Computed values

InPbIO₆ in No. 149 / DFT-r2SCAN / shear modulus of elasticity: 37 GPa / modulus of elasticity: 98 GPa
Sc₄CP₂ in No. 55 / DFT-PBEsol / shear modulus of elasticity: 65 GPa / modulus of elasticity: 162 GPa
TlIr₂Sm₅ in No. 140, spin-unpolarized / DFT-r2SCAN / shear modulus of elasticity: 12.5 GPa / modulus of elasticity: 35 GPa
orthorhombic CdP₂ / DFT-r2SCAN / shear modulus of elasticity: 30 GPa / modulus of elasticity: 78 GPa
NiSi in No. 59 / DFT-r2SCAN / shear modulus of elasticity: 81 GPa / modulus of elasticity: 212 GPa; vs experiment: NiSi (Pnma): Young's modulus = 132 GPa (average for polycrystalline thin film)
AlMgAgTe₃ in No. 8 / r²SCAN+rVV10 / shear modulus of elasticity: 14 GPa / modulus of elasticity: 39 GPa
Ag2HgGeS4 in Pc / r²SCAN+rVV10 / shear modulus of elasticity: 14 GPa / modulus of elasticity: 38 GPa
infinite-layer CuCaO₂ / r²SCAN+U / shear modulus of elasticity: 74 GPa / modulus of elasticity: 189 GPa
GaPdTm in No. 62 / DFT-r2SCAN / shear modulus of elasticity: 29 GPa / modulus of elasticity: 80 GPa
In3GaO6 in R3 / DFT-r2SCAN / shear modulus of elasticity: 75 GPa / modulus of elasticity: 197 GPa
Ir₂Ca₂Si in No. 15 / r²SCAN+rVV10 / shear modulus of elasticity: 45 GPa / modulus of elasticity: 119 GPa
SnCdCs₂Te₄ in No. 82 / DFT-r2SCAN / shear modulus of elasticity: 5 GPa / modulus of elasticity: 13 GPa